Computed values

Crystal  Symmetry  System  Functional  Remark  Electron band mass [m₀]
TiSiO4  P-3m1  at 8 gigapascals  GLLB-SC  -  1.51
HfTi3O8  C2/m  +1.2% shear deformation between [001] and [010]  GLLB-SC  doubtful  1.24
HfZrGe2O8  C2/m  -  r2SCAN+D3(BJ)  -  1.01
Sn2GeSi7  Cm  +2% biaxial strain in the (010) plane, other dimensions held  GLLB-SC  -  0.27
BiAsSe2Te  -  2D sheet  GGA-PBE  -  0.09
double perovskite Ba2CaTeO6  -  at 3 gigapascals  GGA-PBEsol  -  0.47
TaNbO5  P21/m  +3.38% shear deformation between [100] and [010]  GGA-PBE  -  0.58
BiInGa2O6  P-3m1  -  GGA-PBEsol  -  0.24